DFT results

DFT-r2SCAN predicts that tetragonal V₂CoRh [P4/mmm] has an atomic volume of 13 A^3/atom. DFT-r2SCAN gives ScMgPd [Cmcm] an atomic volume of 19 A^3/atom. DFT-r2SCAN gives Sc2MgZnGa2 [P-6m2] an atomic volume of 18 A^3/atom. DFT-r2SCAN gives monoclinic Ag₂Zn [C2/m] an atomic volume of 16 A^3/atom.